compound  symmetry  case  theory  surface energy [J m-2]
BaCu2As2 (barium copper arsenide)  I4/mmm, #139  (100) facet, 10.5 Å thick  PET-MAD-S 1.6 (machine-learned potential)  0.85